Simulation summary

compound & symmetry & system & theory & remark & substitution energy [eV] \\
\hline
In2SnS5 & P1 & substitutional Al impurity at the In site (AlIn) (site 1 of 2), 1/8 substitution & PET-MAD-S 1.6 (machine-learned potential) & - & -1.24 \\
Pt3In2 & P63/mmc & Na substituting for In (site 2 of 3), 1 in 16 & r²SCAN & doubtful & 1.62 \\
Yb4Rh7Sb6 & Im-3m & substitutional In impurity at the Sb site (InSb), 1/24 substitution & optB86b-vdW & doubtful: it includes the strain energy of another functional's geometry & 0.69 \\
SrCaGaSi & Amm2 & substitutional La impurity at the Ca site (LaCa), 1/7 substitution & PET-OMAD-S (machine-learned potential) & - & -0.34 \\
TiRuRhAl & F-43m & substitutional Ga impurity at the Al site (GaAl), 1/8 substitution & optB88-vdW & doubtful: it includes the strain energy of another functional's geometry & 0.64 \\
K8Na3Tl13 & R-3m & substitutional Cs impurity at the K site (CsK) (12-fold site), 1/8 substitution & r²SCAN & - & 0.24 \\
Cs2Hg3I8 & P1 & Sr substituting for Cs, 1 in 4 & PBEsol & doubtful & -0.41 \\
CZTSe (Cu2ZnSnSe4) & I-42m & substitutional P impurity at the Sn site (PSn), 1/4 substitution & MACE-MPA-0 (machine-learned potential) & - & 1.59 \\
stannite copper zinc germanium selenide & - & substitutional Ga impurity at the Ge site (GaGe), 1/4 substitution & rVV10 & doubtful: it includes the strain energy of another functional's geometry & -0.86 \\
KNa2BiBr6 & R3 & Li substituting for Na (site 2 of 2), 1 in 6 & PBEsol+D3 & doubtful: it includes the strain energy of another functional's geometry & 0.10 \\
HfSnTe4 & Cmc21 & Bi substituting for Te (site 4 of 4), 1 in 24 & PET-OMAD-S (machine-learned potential) & doubtful: it includes the strain energy of another functional's geometry & 0.77 \\
ordered Cd0.375Hg0.125Zn0.5S & Pm & substitutional Au impurity at the Zn site (AuZn) (site 1 of 4), 1/8 substitution & PBEsol & - & 2.46 \\
gamma-magnesium orthogermanate & - & substitutional Ag impurity at the Mg site (AgMg), 1/16 substitution & PBEsol & - & 6.73 \\
AgCd2AlS4 & I-42m & substitutional Sn impurity at the Al site (SnAl), 1/4 substitution & LDA & doubtful: it includes the strain energy of another functional's geometry & 2.84 \\
Mg3La2Zn3 & R3m & Al substituting for Zn (site 1 of 3), 1 in 12 & PET-OMat-S (machine-learned potential) & - & 0.17 \\
CaIn2As2O7 & R32 & substitutional Ir impurity at the As site (IrAs), 1/6 substitution & PET-OMat-S (machine-learned potential) & - & 4.33 \\
ordered In0.5Ga0.5Sb & Pm & substitutional Ge impurity at the Sb site (GeSb) (site 5 of 6), 1/12 substitution & SCAN+rVV10 & doubtful: it includes the strain energy of another functional's geometry & 0.48 \\
MgBi4O8 & P1 & substitutional As impurity at the Bi site (AsBi) (site 3 of 4), 1/8 substitution & HSE06 & - & -3.28 \\
PbCdS2 & P1 & substitutional Zn impurity at the Cd site (ZnCd) (site 3 of 3), 1/6 substitution & N12 & doubtful: it includes the strain energy of another functional's geometry & 0.18 \\
cubic palladium diselenide & - & substitutional Ti impurity at the Pd site (TiPd), 1/8 substitution & r2SCAN+SOC & doubtful: it includes the strain energy of another functional's geometry & -1.77 \\
Sn6SiO8 & I-4m2 & substitutional Se impurity at the Sn site (SeSn), 1/12 substitution & PBEsol & - & 2.33 \\
Sc10Ge4N3 & I4/mmm & substitutional S impurity at the N site (SN) (site 1 of 2), 1/6 substitution & HSE06 & - & 2.66 \\
HfSnS3Te & P3m1 & substitutional Cl impurity at the S site (ClS) (site 1 of 3), 1/12 substitution & optB88-vdW & doubtful: it includes the strain energy of another functional's geometry & 0.18 \\
SrCoGa5 & P4/mmm & substitutional La impurity at the Sr site (LaSr), 1/4 substitution & r²SCAN & - & -1.29 \\
diplatinum silicide (Pt2Si) & I4/mmm & substitutional Ca impurity at the Pt site (CaPt), 1/16 substitution & mBEEF & - & 2.89 \\
Sr5Al5Sn & P-6m2 & Hg substituting for Al (3-fold site), 1 in 20 & r²SCAN & doubtful & -0.40 \\
MgZr6N & P-1 & substitutional Nb impurity at the Zr site (NbZr) (14-fold site), 1/18 substitution & r²SCAN & - & 0.64 \\
MgV2O4 & I41/amd & Ta substituting for Mg, 1 in 4 & r2SCAN+D3(BJ) & not the ground state; doubtful: the cell's symmetry or starting geometry may have kept it from a lower structure & 2.65 \\
Cu5Al4 & I4/mmm & substitutional Ni impurity at the Cu site (NiCu) (next to 4 Al and 8 Cu), 1/15 substitution & PBEsol & - & -0.74 \\
BeZn3Te4 & P3m1 & substitutional B impurity at the Be site (BBe), 1/4 substitution & PBEsol & - & 3.07 \\
In4GaAlN6 & R3 & substitutional Ge impurity at the In site (GeIn) (site 2 of 2), 1/8 substitution & r2SCAN+rVV10 & - & 1.05 \\
Mg3Zn4Se7 & R3m & substitutional S impurity at the Se site (SSe) (site 7 of 7), 1/21 substitution & r2SCAN+D4 & - & -0.54 \\